First-principles data

formula & space group & functional & remark & magnetic moment [μB/atom] \\
\hline
KAu$_4$Ga$_6$ & I4/mmm & DFT (r2SCAN) & - & 0.00 \\
RaCu$_2$O$_4$ & Fmmm & r2SCAN+U & - & 0.00 \\
HgZn3Se4 & Pmn21 & r2SCAN+rVV10 & - & 0.00 \\
LiAl3O4(OH)2 & R3m & DFT (r2SCAN) & - & 0.00 \\
NaCa$_2$Ga$_2$N$_2$F & P4/nmm & DFT (r2SCAN) & - & 0.00 \\
Cs2NaSbCl6 double perovskite & Fm-3m, no. 225 & rev-vdW-DF2 & - & 0.00 \\
TiNi$_2$Ga$_2$ & P$\bar{3}$m1 & DFT (r2SCAN) & - & 0.00 \\
Bi$_4$Po$_3$ & R$\bar{3}$m & optB86b-vdW & - & 0.00 \\
TiMoRe$_2$ & P4/mmm & DFT (r2SCAN) & - & 0.00 \\
Cu$_2$Si & P6$_3$/mmc & DFT (r2SCAN) & - & 0.00 \\
Nd$_3$Sc$_2$Ge$_3$ & P6$_3$/mcm & DFT (PBEsol) & 4f moments left out & 0.00 \\
YBi$_3$Ge$_3$Se$_9$S$_3$ & R3c & DFT (r2SCAN) & - & 0.00 \\
Pb$_{25}$Mg$_7$Se$_8$S$_{24}$ & R3m & r2SCAN+rVV10 & - & 0.00 \\
chalcopyrite cadmium germanium arsenide & - & hybrid DFT (HSE06) & - & 0.00 \\
ZnPt$_3$O$_7$ & Pmn2$_1$ & DFT (r2SCAN) & - & 0.00 \\
CoHf$_2$NbS$_6$ & R$\bar{3}$ & DFT (r2SCAN) & - & 0.00 \\